CoAlCl<sub>6</sub> [C2] / rVV10 (remark: doubtful) / m<sub>h</sub>* (harmonic average over directions) 3.754 m0
TiV<sub>2</sub>Ru [F-43m] / DFT-PBEsol / elastic constant C<sub>44</sub> 50.18 GPa / Poisson's ratio (Voigt–Reuss–Hill average) 0.360 / polycrystalline longitudinal sound velocity 6.266 km/s / polycrystalline shear wave velocity 2.927 km/s / elastic-constant Debye temperature T<sub>D</sub> 411.8 K
SrBeAsH [P4/nmm], neutral H vacancy, 32-atom cell, from the pure elements / DFT-PBEsol / E<sub>f</sub> 1.25 eV
Bi<sub>2</sub>InFeO<sub>6</sub> [R3] / DFT-HSE06 / calculated widest band gap in the vicinity of the Fermi level 3.180 eV / calculated gap between the highest occupied and lowest unoccupied levels 3.180 eV / largest local spin magnetic moment μ<sub>spin</sub> 4.195 μ_B
ordered PbSe<sub>0.5</sub>Te<sub>0.5</sub> [Pm], Sb<sub>Te</sub> defect (site 2 of 3), 1-in-6 replacement / DFT-r2SCAN (remark: doubtful) / substitution energy E<sub>sub</sub> 1.35 eV
Pt2Sn3 [P63/mmc], Ag substituting for Sn (10-fold site), 5.56% Ag / DFT (LDA) / density of states N(E) averaged over approximately E<sub>F</sub> ± 0.4 eV 0.340 states/eV per atom
PtPdS<sub>4</sub> [C2/m] / r2SCAN+D3(BJ) / V/N 19.5 Å3/atom
Ti<sub>3</sub>SiC (0 0 1) surface [Pnma], film 11.8 angstroms in thickness / DFT-HSE06 / calculated energy gap 0.00 eV